According to AM05, MoNiCu in I4mm has an enthalpy of formation of 0.1 eV per atom.
At the BEEF-vdW level, Ag2WS4 in I-42m (remark: doubtful: it relaxed to a cell whose proportions differ from the given one's by over 8%) shows an enthalpy of formation of -0.4 eV per atom.
At the PET-OMAD-S (machine-learned potential) level, HfSi2C3 in Pmm2, No. 25 shows an enthalpy of formation of 0.0 eV per atom.
According to vdW-DF3-opt1, Ti5Ru3 in P4/mmm, No. 123 has an enthalpy of formation of -0.6 eV per atom.
According to TM, KCu2BiCl6 in R-3, No. 148 has an enthalpy of formation of -1.0 eV per atom.
According to PBEsol, LaZr2CoIr in Cmcm, No. 63 has an enthalpy of formation of -0.5 eV per atom.
At the HSE06 level, ordered Lu2Te0.5S2.5 in Pm, No. 6 shows an enthalpy of formation of -2.1 eV per atom.
According to rVV10, ordered MoS1.25Se0.75 in P3m1, No. 156 has an enthalpy of formation of -0.8 eV per atom.